Simulation summary

Crystal & Symmetry & System & Functional & Result \\
\hline
tetragonal PuSnOSe$_2$ & P4/nmm & 119Sn Mössbauer spectrum & r2SCAN+rVV10 & isomer shift (IS) at the Sn site relative to CaSnO$_3$ or SnO$_2$ 2.98 mm/s; Mössbauer quadrupole splitting of tin 0.05 mm/s \\
Zr6SnN & R-3 & 119Sn Mössbauer spectrum & DFT (r2SCAN) & isomer shift (IS) at the Sn site relative to CaSnO$_3$ or SnO$_2$ 1.51 mm/s; Mössbauer quadrupole splitting of tin -0.50 mm/s; zz component of the Sn electric-field-gradient tensor in its principal axis system 6.03 ×10²¹ V/m²; electric field gradient asymmetry η at the tin nucleus 0.00 \\
orthorhombic Ca$_8$Zn$_2$Sn & Imm2 & 119Sn Mössbauer spectrum & DFT (r2SCAN) & isomer shift (IS) at the Sn site relative to CaSnO$_3$ or SnO$_2$ 1.86 mm/s; Mössbauer quadrupole splitting of tin 0.28 mm/s; zz component of the Sn electric-field-gradient tensor in its principal axis system -3.22 ×10²¹ V/m²; electric field gradient asymmetry η at the tin nucleus 0.44 \\
monoclinic CuScSnS$_3$ & P2$_1$/m & 119Sn Mössbauer spectrum & DFT (r2SCAN) & isomer shift (IS) at the Sn site relative to CaSnO$_3$ or SnO$_2$ 3.73 mm/s; Mössbauer quadrupole splitting of tin 0.46 mm/s; zz component of the Sn electric-field-gradient tensor in its principal axis system -4.87 ×10²¹ V/m²; electric field gradient asymmetry η at the tin nucleus 0.91 \\
monoclinic Sr$_2$SnSe$_4$ & P2$_1$/m & 119Sn Mössbauer spectrum & r2SCAN+rVV10 & isomer shift (IS) at the Sn site relative to CaSnO$_3$ or SnO$_2$ 1.44 mm/s; Mössbauer quadrupole splitting of tin 0.21 mm/s; zz component of the Sn electric-field-gradient tensor in its principal axis system -2.54 ×10²¹ V/m²; electric field gradient asymmetry η at the tin nucleus 0.23 \\
monoclinic Ba$_2$ZnSnN & P2$_1$/m & 119Sn Mössbauer spectrum & r2SCAN+rVV10 & isomer shift (IS) at the Sn site relative to CaSnO$_3$ or SnO$_2$ 2.10 mm/s; Mössbauer quadrupole splitting of tin -2.02 mm/s; zz component of the Sn electric-field-gradient tensor in its principal axis system 23.4 ×10²¹ V/m²; electric field gradient asymmetry η at the tin nucleus 0.52 \\
rhombohedral Ca$_3$Ni$_7$Sn$_2$ & R-3m & 119Sn Mössbauer spectrum & DFT (r2SCAN) & isomer shift (IS) at the Sn site relative to CaSnO$_3$ or SnO$_2$ 1.71 mm/s; Mössbauer quadrupole splitting of tin 1.08 mm/s; zz component of the Sn electric-field-gradient tensor in its principal axis system -13.0 ×10²¹ V/m²; electric field gradient asymmetry η at the tin nucleus 0.00 \\
hexagonal La$_3$NiPt$_2$Sn$_3$ & P-62m & 119Sn Mössbauer spectrum & DFT (r2SCAN) & isomer shift (IS) at the Sn site relative to CaSnO$_3$ or SnO$_2$ 1.89 mm/s; Mössbauer quadrupole splitting of tin -0.74 mm/s; zz component of the Sn electric-field-gradient tensor in its principal axis system 8.40 ×10²¹ V/m²; electric field gradient asymmetry η at the tin nucleus 0.64 \\
orthorhombic Sc$_4$SnSbN & Cmcm & 119Sn Mössbauer spectrum & DFT (r2SCAN) & isomer shift (IS) at the Sn site relative to CaSnO$_3$ or SnO$_2$ 1.74 mm/s; Mössbauer quadrupole splitting of tin 0.23 mm/s; zz component of the Sn electric-field-gradient tensor in its principal axis system -2.79 ×10²¹ V/m²; electric field gradient asymmetry η at the tin nucleus 0.04 \\
tetragonal La$_5$Pt$_2$Sn & I4/mcm & 119Sn Mössbauer spectrum & DFT (r2SCAN) & isomer shift (IS) at the Sn site relative to CaSnO$_3$ or SnO$_2$ 1.81 mm/s; Mössbauer quadrupole splitting of tin 0.29 mm/s; zz component of the Sn electric-field-gradient tensor in its principal axis system -3.45 ×10²¹ V/m²; electric field gradient asymmetry η at the tin nucleus 0.00 \\
Cu6SnO8 & Fm-3m & 119Sn Mössbauer spectrum & DFT (r2SCAN) & isomer shift (IS) at the Sn site relative to CaSnO$_3$ or SnO$_2$ 0.38 mm/s; Mössbauer quadrupole splitting of tin 0.00 mm/s; zz component of the Sn electric-field-gradient tensor in its principal axis system 0.05 ×10²¹ V/m²; electric field gradient asymmetry η at the tin nucleus 0.00 \\
CeCu5Sn & No. 62 & 119Sn nuclear gamma resonance (NGR) spectrum & DFT (r2SCAN) & isomer shift (IS) at the Sn site relative to CaSnO$_3$ or SnO$_2$ 1.57 mm/s; Mössbauer quadrupole splitting of tin 0.66 mm/s; zz component of the Sn electric-field-gradient tensor in its principal axis system -7.98 ×10²¹ V/m²; electric field gradient asymmetry η at the tin nucleus 0.08 \\
tetragonal La$_2$Co$_2$SnSi & P4mm & 119Sn Mössbauer spectrum & DFT (r2SCAN) & isomer shift (IS) at the Sn site relative to CaSnO$_3$ or SnO$_2$ 1.74 mm/s; Mössbauer quadrupole splitting of tin -0.01 mm/s; zz component of the Sn electric-field-gradient tensor in its principal axis system 0.093 ×10²¹ V/m²; electric field gradient asymmetry η at the tin nucleus 0.00 \\
Ca2Ni4SnGe3 & P-4m2 & 119Sn Mössbauer spectrum & DFT (r2SCAN) & isomer shift (IS) at the Sn site relative to CaSnO$_3$ or SnO$_2$ 1.70 mm/s; Mössbauer quadrupole splitting of tin 1.38 mm/s; zz component of the Sn electric-field-gradient tensor in its principal axis system -16.6 ×10²¹ V/m²; electric field gradient asymmetry η at the tin nucleus 0.00 \\
monoclinic CsRbCdSn & P2$_1$/m & 119Sn Mössbauer spectrum & DFT (r2SCAN) & isomer shift (IS) at the Sn site relative to CaSnO$_3$ or SnO$_2$ 2.07 mm/s; Mössbauer quadrupole splitting of tin 0.44 mm/s; zz component of the Sn electric-field-gradient tensor in its principal axis system -4.92 ×10²¹ V/m²; electric field gradient asymmetry η at the tin nucleus 0.74 \\
MnSnF6 & P312 & 119Sn Mössbauer spectrum & DFT (r2SCAN) & isomer shift (IS) at the Sn site relative to CaSnO$_3$ or SnO$_2$ -0.28 mm/s; Mössbauer quadrupole splitting of tin 0.18 mm/s; zz component of the Sn electric-field-gradient tensor in its principal axis system -2.21 ×10²¹ V/m²; electric field gradient asymmetry η at the tin nucleus 0.00 \\
triclinic Ba$_8$Ag$_2$Sn & P1 & 119Sn Mössbauer spectrum & DFT (r2SCAN) & isomer shift (IS) at the Sn site relative to CaSnO$_3$ or SnO$_2$ 1.98 mm/s; Mössbauer quadrupole splitting of tin 0.52 mm/s; zz component of the Sn electric-field-gradient tensor in its principal axis system -6.24 ×10²¹ V/m²; electric field gradient asymmetry η at the tin nucleus 0.13 \\
orthorhombic Pd$_{14}$AuSn & Amm2 & 119Sn Mössbauer spectrum & DFT (r2SCAN) & isomer shift (IS) at the Sn site relative to CaSnO$_3$ or SnO$_2$ 1.50 mm/s; Mössbauer quadrupole splitting of tin -0.43 mm/s; zz component of the Sn electric-field-gradient tensor in its principal axis system 5.15 ×10²¹ V/m²; electric field gradient asymmetry η at the tin nucleus 0.10 \\
Ni5SnB & P4/mmm & 119Sn Mössbauer spectrum & DFT (r2SCAN) & isomer shift (IS) at the Sn site relative to CaSnO$_3$ or SnO$_2$ 1.31 mm/s; Mössbauer quadrupole splitting of tin -0.04 mm/s; zz component of the Sn electric-field-gradient tensor in its principal axis system 0.48 ×10²¹ V/m²; electric field gradient asymmetry η at the tin nucleus 0.00 \\
hexagonal Hf$_4$SnC$_3$ & P6$_3$/mmc & 119Sn Mössbauer spectrum & DFT (r2SCAN) & isomer shift (IS) at the Sn site relative to CaSnO$_3$ or SnO$_2$ 2.00 mm/s; Mössbauer quadrupole splitting of tin 2.33 mm/s; zz component of the Sn electric-field-gradient tensor in its principal axis system -28.1 ×10²¹ V/m²; electric field gradient asymmetry η at the tin nucleus 0.00 \\
trigonal Ti$_3$SnCN & P-3m1 & 119Sn Mössbauer spectrum & DFT (r2SCAN) & isomer shift (IS) at the Sn site relative to CaSnO$_3$ or SnO$_2$ 1.99 mm/s; Mössbauer quadrupole splitting of tin 2.30 mm/s; zz component of the Sn electric-field-gradient tensor in its principal axis system -27.7 ×10²¹ V/m²; electric field gradient asymmetry η at the tin nucleus 0.00 \\
orthorhombic NaLiSnBr$_4$ & Imma & 119Sn Mössbauer spectrum & r2SCAN+rVV10 & isomer shift (IS) at the Sn site relative to CaSnO$_3$ or SnO$_2$ 4.27 mm/s; Mössbauer quadrupole splitting of tin 0.29 mm/s; zz component of the Sn electric-field-gradient tensor in its principal axis system -3.46 ×10²¹ V/m²; electric field gradient asymmetry η at the tin nucleus 0.07 \\
tetragonal NiZnSn & P4/nmm & 119Sn Mössbauer spectrum & DFT (r2SCAN) & isomer shift (IS) at the Sn site relative to CaSnO$_3$ or SnO$_2$ 1.95 mm/s; Mössbauer quadrupole splitting of tin 0.83 mm/s; zz component of the Sn electric-field-gradient tensor in its principal axis system -10.1 ×10²¹ V/m²; electric field gradient asymmetry η at the tin nucleus 0.01 \\
orthorhombic PdSn & Pnma & 119Sn Mössbauer spectrum & DFT (r2SCAN) & isomer shift (IS) at the Sn site relative to CaSnO$_3$ or SnO$_2$ 1.96 mm/s; Mössbauer quadrupole splitting of tin -0.70 mm/s; zz component of the Sn electric-field-gradient tensor in its principal axis system 7.68 ×10²¹ V/m²; electric field gradient asymmetry η at the tin nucleus 0.79 \\